Formula, Space group, System, Theory, Remark, Result
BaIrGeO6, "P312, #149", -, hybrid DFT (HSE06), not the ground state, lowest optical phonon frequency at Γ (imaginary shown as negative) 86.52 cm-1
BaCdF4, "Cmc2_1, #36", -, DFT (r2SCAN), -, static k value 10.1
Mg5ZnSe6, "Cm, #8", -, hybrid DFT (HSE06), -, heat of formation -1.32 eV/atom
CaInSnH, "P3m1, #156", -, DFT-PBEsol, -, single-crystal elastic constant C44 23.70 GPa; Voigt-Reuss-Hill Poisson ratio ν_VRH 0.257; polycrystalline P-wave velocity 3.776 km s⁻¹; polycrystalline transverse sound velocity 2.159 km s⁻¹; elastic Debye temperature θD 254.5 K
Cu5Sn, "P2/m, #10", -, DFT (LDA), -, N(E) within ~0.4 eV of EF 0.277 states/eV per atom
Pt2CuSi, "P4/mmm, #123", -, sX-LDA, -, calculated Eg 0.00 eV
NaInS2, "P-3m1, #164", -, hybrid DFT (HSE06), -, electron effective mass 0.21 m0
BaSrHf2O6, "R3, #146", "[0001], [11-20] shear strain component = +1.5%", hybrid DFT (HSE06), -, calculated Eg 6.09 eV